Computed values

- TiCu3 (space group Fm-3m, cubic): EAM (force field) (remark: without LO-TO splitting) top zone-centre optical mode 263 cm^-1
- Sr3Cu2Sn2 (space group Immm): PET-MAD-S 1.6 (machine-learned potential) (remark: without LO-TO splitting) top zone-centre optical mode 176 cm^-1
- HfAu4Cd (space group C2/m, monoclinic): PBEsol (remark: without LO-TO splitting) top zone-centre optical mode 158 cm^-1
- Pt4Co4Ge (space group I4/mmm, tetragonal): r2SCAN (remark: without LO-TO splitting) top zone-centre optical mode 246 cm^-1
- Cu2NiSn (space group P4/mmm), -3% uniaxial strain along [110]: PBEsol (remark: without LO-TO splitting) top zone-centre optical mode 254 cm^-1
- Ag2PdO2 (space group Immm): PET-MAD-S 1.6 (machine-learned potential) (remark: without LO-TO splitting) top zone-centre optical mode 501 cm^-1
- MgIn2CdCl6 (space group R3): r2SCAN (remark: without LO-TO splitting) top zone-centre optical mode 292 cm^-1
- Pb4ZnS4Te (space group I4/m, tetragonal): MACE-MPA-0 (machine-learned potential) (remark: without LO-TO splitting) top zone-centre optical mode 226 cm^-1
- B2 CuZr: PBEsol (remark: without LO-TO splitting) top zone-centre optical mode 160 cm^-1
- LaScOS2 (space group P4/nmm, tetragonal): MACE-MPA-0 (machine-learned potential) (remark: without LO-TO splitting) top zone-centre optical mode 532 cm^-1
- TaNb5P6 (space group Amm2, orthorhombic): PET-OMat-S (machine-learned potential) (remark: without LO-TO splitting) top zone-centre optical mode 402 cm^-1
- Ca4Ni4Pb (space group C2/m, monoclinic): PBEsol (remark: without LO-TO splitting) top zone-centre optical mode 267 cm^-1
- Rh5GaP (space group P4/mmm, tetragonal): HSEsol (remark: without LO-TO splitting) top zone-centre optical mode 370 cm^-1
- Mo2Ni (space group I4/mcm): PET-OMat-S (machine-learned potential) (remark: without LO-TO splitting) top zone-centre optical mode 330 cm^-1
- KLaNb2O6 (space group C2/m, monoclinic): SevenNet-l3i5+D3(BJ) (machine-learned potential) (remark: without LO-TO splitting) top zone-centre optical mode 796 cm^-1
- Y3Au2Cd3 (space group P-62m, hexagonal): PET-OMat-S (machine-learned potential) (remark: without LO-TO splitting) top zone-centre optical mode 162 cm^-1
- Ca2MgGeN (space group P4/mmm, tetragonal): SevenNet-l3i5 (machine-learned potential) (remark: without LO-TO splitting) top zone-centre optical mode 560 cm^-1
- Sr4Sb2S (space group I4/mmm): vdW-DF2 (remark: without LO-TO splitting) top zone-centre optical mode 320 cm^-1
- Ba2ScC4 (space group I4/mmm): SevenNet-l3i5 (machine-learned potential) (remark: without LO-TO splitting) top zone-centre optical mode 513 cm^-1
- Ca2ZnO2I2 (space group C2/m): PBEsol (remark: without LO-TO splitting) top zone-centre optical mode 625 cm^-1
- VRh6In (space group P4/mmm, tetragonal): MACE-MPA-0 (machine-learned potential) (remark: without LO-TO splitting) top zone-centre optical mode 212 cm^-1
- WAg (space group Pm-3m), at 3 GPa: MACE-MPA-0 (machine-learned potential) (remark: without LO-TO splitting) top zone-centre optical mode 157 cm^-1
- La4Al3 (space group R-3, rhombohedral): PET-OMAD-S (machine-learned potential) (remark: without LO-TO splitting) top zone-centre optical mode 227 cm^-1
- CoNi3Cu4 (space group Cmm2, orthorhombic): MACE-MPA-0 (machine-learned potential) (remark: without LO-TO splitting) top zone-centre optical mode 259 cm^-1
- CoNiAl2 (space group Fm-3m): HSE06 (remark: without LO-TO splitting) top zone-centre optical mode 340 cm^-1
- C4H10N2S4 (space group P21/c), at 8 GPa: rVV10 (remark: without LO-TO splitting) top zone-centre optical mode 3283 cm^-1
- CaAuP (space group I-4m2, tetragonal): HSE06 (remark: without LO-TO splitting) top zone-centre optical mode 380 cm^-1
- VWAs2 (space group Pmc21, orthorhombic): MACE-MPA-0 (machine-learned potential) (remark: without LO-TO splitting) top zone-centre optical mode 250 cm^-1
- FeNiPt2 (space group P-1, triclinic): PBEsol (remark: without LO-TO splitting) top zone-centre optical mode 241 cm^-1
- CmPt2 (space group Fd-3m), at 6 GPa: PBEsol (remark: without LO-TO splitting) top zone-centre optical mode 248 cm^-1
- Ta3NbO5 (space group Cm): MACE-MPA-0 (machine-learned potential) (remark: doubtful: it relaxed to a cell whose proportions differ from the given one's by over 8%; without LO-TO splitting) top zone-centre optical mode 562 cm^-1
- SrAgAs (space group I41md, tetragonal): PET-MAD-S 1.6 (machine-learned potential) (remark: without LO-TO splitting) top zone-centre optical mode 187 cm^-1